r2SCAN+SOC run on Sr4PSe2 (Cmcm, #63), As_P, 1 in 6 (remark: doubtful: it includes the strain energy of another functional's geometry) finished: substitution energy = -0.30 eV
HSE06 run on In4Ga3PAs6 (P1), neutral As-on-Ga antisite (site 2 of 3), 28-atom cell, from the pure elements (remark: doubtful: it includes the strain energy of another functional's geometry) finished: ΔEf = 2.45 eV
PBEsol run on GaFe6Mn (P-6m2, #187), neutral V_Fe (site 1 of 2), 24-atom cell (remark: doubtful) finished: density of states within about 0.4 eV of the Fermi energy = 1.048 states/eV per atom, spin polarization ratio near the Fermi energy = -3.42 %, total magnetic moment per cell = 16.04 μ_B, highest spin moment of any atom = 2.644 μ_B
r2SCAN+D3(BJ) run on ScAs3S6 (P21/m, #11), Cl_S (site 2 of 6), 1 in 24 finished: unit cell dimension a = 10.76 Å, b = 3.591 Å, cell parameter along the c axis = 11.36 Å, avg. dopant–NN distance (2 neighbors) = 2.568 Å, relative variation of the volume per atom = 0.861 %
PET-OMat-S (machine-learned potential) run on Y4AsTe3 (I4/mmm) finished: volume per atom = 28.4 Å^3/atom
MS2 run on NbNa3Se4 (I-43m, #217), (001) slab, 18.4 Å film finished: CBM depth below vacuum = 4.30 eV
PET-MAD-S 1.6 (machine-learned potential) run on V8Ga2C3N3 (P-3m1) finished: formation energy = -0.84 eV/atom
HSE06 run on Li8O2Br3Cl (Amm2, #38) finished: excess enthalpy over a mechanical mixture of I4/mmm Li4OBr2 and I4/mmm Li4OCl2 = 3.221 meV per atom
LDA run on ordered CdSe0.625Te0.375 (P3m1, #156), Br_Te (site 1 of 3), 1 in 9 finished: calculated HOMO-LUMO gap = 0.000 eV
PBEsol run on Al4Ga2As3Sb3 (P3m1, #156), neutral Ga_As (next to 1 Al and 3 Ga), 48-atom cell, from the pure elements finished: ΔEf = 1.99 eV
r2SCAN run on Sr2MoAlO6 (Fm-3m), neutral Al-on-Mo antisite, 40-atom cell finished: density of states within about 0.4 eV of the Fermi energy = 0.176 states/eV per atom, spin polarization ratio near the Fermi energy = 55.68 %, total magnetic moment per cell = 0.998 μ_B, highest spin moment of any atom = 0.224 μ_B
r2SCAN+rVV10 run on ZrTiTe4 (P2/m), V substituting for Zr, 1 in 4 finished: density of states within about 0.4 eV of the Fermi energy = 0.377 states/eV per atom, spin polarization ratio near the Fermi energy = 28.91 %, total magnetic moment per cell = 2.288 μ_B, highest spin moment of any atom = 2.124 μ_B